{"compound": "TaMo4", "space_group": "C2/m, #12", "method": "r²SCAN", "mean distance from the Ta site to its 8 nearest neighbours [Å]": 2.767}